First-principles data

compound	symmetry	case	functional	remark	mh* (harmonic average over directions) [m₀]
antifluorite Na2Se	Fm-3m	at 0.5 GPa	PBE	doubtful	0.764